Crystal	Symmetry	Case	Functional	DOS within ~0.4 eV of E$_F$ [states/eV per atom]	Spin polarisation in the vicinity of the Fermi level [%]	net spin magnetic moment per cell [Bohr magnetons]	Largest local spin magnetic moment μ$_{spin}$ [Bohr magnetons]
MnCo2Sn	Fm-3m	As substituting for Co, 1 in 16	GGA-PBEsol	0.480	28.34	40.14	3.203